{"formula": "trigonal CdMn3Se4", "sg": "P3m1, No. 156", "case": "(0001) in-plane biaxial strain of +2.4%", "xc": "PBE0", "calculated electronic band gap [eV]": 2.29}
{"formula": "hexagonal WMoTe4", "sg": "P-6m2, No. 187", "case": "(0001) in-plane biaxial strain of +1%", "xc": "GW (G0W0@PBE)", "calculated direct gap Eg,dir [eV]": 1.252}